Formula; System; Theory; Remark; Result
HfO2 (amorphous, 6.7 surface F per nm²); "surface Hf atom (bonded to F and 5 O, and to O of the adsorbate; 3.3 Å below the adsorbate-free surface's top heavy atom) beside reacted acetic acid (split into C2H3O2 (on Hf) and H (on O)), coverage 0.84 per nm²"; r²SCAN+rVV10; "one small patch, and a learned potential made the glass; the surface is metastable, as it has a lower form; other products may be lower"; "bonded Hf–F distance 1.97 Å; length of the shortest hafnium–oxygen bond 2.02 Å; longest Hf–O bond length 2.38 Å; Hf–O bond length to the adsorbate 2.19 Å"
a free-standing (110) film of 10 cation layers cut from rock salt (Fm-3m) MgO; 2×2 cell, with 2 × (O replaced by NH) on each face per 50 Å² cell; r²SCAN+rVV10; "not checked against measurements; sensitive to the arrangement of H"; "bulk-referenced out-of-plane strain between cation planes 7 and 8 (labeled from the higher-vacuum-level side) -2.4 %; bulk-referenced out-of-plane strain between cation planes 8 and 9 (labeled from the higher-vacuum-level side) 6.2 %; bulk-referenced out-of-plane strain between cation planes 9 and 10 (labeled from the higher-vacuum-level side) -13.0 %"
Zr impurity replacing Hf at the 180° DW on (010) in the polar o-phase (Pca2_1) of HfO2; with the tetragonal pattern kept and the polar layers in register, charge 0, defect at (0, 0, 0) of the non-polar parent's cell, one defect per 53 Å² of wall; r²SCAN+rVV10; not checked against measurements; "Eb to the domain wall (positive if attractive) 0.029 eV; magnitude of ΔE between the domains on either side of the wall 0.001 eV"
bare Si(100), with buckled dimers (p(2×2)); reaction SiH3Me → SiH2Me* + H* (SiH3Me = methylsilane), 1.18 nm² cell; r²SCAN+rVV10; not checked against measurements; adsorbed-product state energy with respect to the isolated reactants -2.35 eV
Al at the Σ19 (116)[1-10] symmetric tilt grain boundary in bcc Mo; 1.63 solute atoms per nm²; DFT (PBEsol); the same calculation in r2SCAN missed its lab check; segregation energy at the most stable site, relative to the most stable site in bulk Mo (negative = bound) -0.59 eV
protonation of adsorbed acac by N2H4* to form Hacac* and NH2NH* on Ru(0001); Hacac: acetylacetone (enol), acac: acetylacetonate; optB88-vdW//rev-vdW-DF2; not checked against measurements; ΔrE for separately adsorbed species -0.13 eV
metathesis reaction HfF4 + Al(C2H5)3 → Hf(C2H5)F3 + Al(C2H5)2F in the gas phase; -; ωB97M-V//ωB97X-D3(BJ); -; "Eckart κ(T) for the highest transition state at T = 100 °C 1; Eckart κ(T) for the highest transition state at T = 200 °C 1; Eckart κ(T) for the highest transition state at T = 300 °C 1; Eckart κ(T) for the highest transition state at T = 400 °C 1"
gaseous BiPh3; name: triphenylbismuth; r²SCAN-D4//ωB97X-D3(BJ); "not checked against measurements; the ion is at best metastable"; "AEA 0.22 eV; VDE of the anion 0.88 eV"